Simulation summary

- AlIn3NP3 [Cm], shear strain of +1.8% between the [001] and [010] directions: r2SCAN strain energy 0.880 meV/atom, shear stress 0.746 GPa
- Ba2O6PbPt2Sr [Cm], -0.8% biaxial strain parallel to (010): PBEsol mean atomic volume 16.0 A^3/atom